ThTe2 (thorium telluride) [Pnma] | r2SCAN+rVV10 | energy of formation -1.42 eV/atom
YAu3 [I4/mmm], (110) surface | r²SCAN (remark: perhaps lowered by a distortion) | surface energy 1.00 J/m2
La3IrO6 (lanthanum iridium oxide) [P2_1/c], (100) face | r²SCAN | ionization energy 3.15 eV
jervisite (NaScSi2O6) | PBEsol | bulk modulus 104 GPa
Rh4As3Se5 [R3] | r²SCAN | bulk modulus 135 GPa
ScWB2 [Cmcm] | r²SCAN | density 8.76 g/cm³ | energy above competing phases 169 meV/atom | cohesive energy 6.60 eV/atom | states at Fermi level 0.35 per eV per atom
Ca5Si3 (calcium silicide) [P6_3/mcm] | r²SCAN (remark: the magnetic order is undecided) | net moment 0.04 μB/atom
W-Ru-Os compound WRu2Os [Pmmn] | r²SCAN | volume 14.2 Å³/atom